amorphous indium gallium zinc oxide with an atomic ratio of In:Ga:Zn = 3:2:1, Ga atom (bonded to 4 O; 3.80 Å from the defect) at an O vacancy holding two H (charge +2; as one H on metal and a hydroxyl; the missing O was bonded to 1 In, 1 Ga and 1 Zn; nearest metals Zn at 1.9 Å, Ga at 1.9 Å, In at 2.3 Å, Ga at 3.3 Å and In at 3.7 Å) by r2SCAN (remark: such values missed their lab check; a learned potential made the glass) → ⁷¹Ga NMR quadrupolar coupling parameter C_Q -18.7 MHz, quadrupole asymmetry parameter η 0.14
amorphous oxide of In and Ga in the atomic ratio 1:1, O atom (bonded to 1 In and 2 Ga; 2.71 Å from the defect) at an O vacancy with one H 4.3 Å away (charge -1; as H on metal; the missing O was bonded to 1 In and 2 Ga; the metals nearest to the vacant site are Ga at 1.6 Å, Ga at 1.7 Å, In at 1.8 Å, Ga at 2.7 Å and Ga at 4.2 Å) by LAK on r2SCAN geometries (remark: such values missed their lab check; a learned potential made the glass; metals trap two of the electrons, and in HSE06 such forms are almost never as stable as charge +1) → C_Q(¹⁷O) 5.79 MHz
Si(100)-2×1 fully covered by H-Si-Si-H dimers, one impact of a neutral 25 eV H atom, normal-incidence trajectory, lateral offset 1.92 Å from Si (1.2 Å below top) and 0.14 Å from Si (2.5 Å below top), T = 0 K, depths from the top host atom (positive into the slab) by r2SCAN molecular dynamics (remark: the pseudopotentials make the closest collision's repulsion too low; one trajectory, not a mean) → ΔE_pot(t = 59.2 fs) 3.44 eV, ΔE_pot(t = 99.5 fs) 1.74 eV
gaseous TiF(NH2), name: amidofluorotitanium by binary-encounter-Bethe (BEB) theory on G0W0 levels//ωB97X-D3(BJ) (remark: not checked against measurements) → rate coefficient for ionization by electron impact (Maxwell–Boltzmann distribution, k_BT_e = 2 eV) 5.1e-16 m³/s, rate coefficient for ionization by electron impact (Maxwell–Boltzmann distribution, k_BT_e = 3 eV) 2.9e-15 m³/s, rate coefficient for ionization by electron impact (Maxwell–Boltzmann distribution, k_BT_e = 5 eV) 1.4e-14 m³/s, rate coefficient for ionization by electron impact (Maxwell–Boltzmann distribution, k_BT_e = 10 eV) 6.2e-14 m³/s
beta-Si₃N₄, Ti_Si-Mg_Si associate, charge -1, C1 symmetry, local vibrational mode: the highest of 4, mostly of atoms other than the defect's Mg by r2SCAN → ν_harm(¹⁵N) − ν_harm(¹⁴N) for substitution of one N at a distance of 1.93 Å from the defect Mg -29.0 cm⁻¹
α-cristobalite SiO₂(101) at a hydroxyl coverage of 4.9 nm⁻² (one OH per silanol Si), reaction O-B(OiPr)2* + H2O → O-B(OH)(OiPr)* + iPrOH (co-reactant's ligand exchange; following O-H* + B(OiPr)3 → O-B(OiPr)2* + iPrOH; the grafted B is bonded to one O of the surface), simulation box cross-sectional area: 1.63 nm2 by r2SCAN+rVV10 → vibrational zero-point contribution to the energy barrier from the adsorbed state -0.11 eV, zero-point energy correction to the transition-state energy relative to the separated reactants 0.02 eV, ZPE correction to E_ads (before reaction) 0.13 eV, ΔZPVE from isolated reactants to isolated products 0.07 eV
vacancy-compensated Sn-doped ZnO in the layered hexagonal phase, kept flat, with 2.08% Sn and 2.08% vacancies per cation site, zero stress, one Zn₄₆SnO₄₈ special quasirandom structure (SQS) by r2SCAN+rVV10 (remark: not checked against measurements) → cell parameter a 3.411 Å, c 4.474 Å
reconstructed variant of F-bearing amorphous Al₂O₃, one impact of a neutral 25 eV Ar atom, incidence: normal, impact parameters: 0.41 Å (Al, 1.6 Å deep) and 1.94 Å (O, 0.8 Å deep), slab temperature: 0 K, depth origin: topmost host atom, positive downward by r2SCAN molecular dynamics (remark: one trajectory, not a mean; a learned potential made the glass) → kinetic energy of the target slab 1.2 fs into the simulation 0.00 eV, kinetic energy of the target slab 7.1 fs into the simulation 0.00 eV, kinetic energy of the target slab 13 fs into the simulation 0.01 eV, kinetic energy of the target slab 19 fs into the simulation 0.18 eV, kinetic energy of the target slab 25.4 fs into the simulation 3.65 eV, kinetic energy of the target slab 28.3 fs into the simulation 8.74 eV